First-principles data

Crystal; Space group; Theory; V/N [Å³ per atom]
CuHg2InSe4; I-42m; PBEsol; 26.4
Hf3TaSe6Te2; P2/m; vdW-DF-C09; 24.8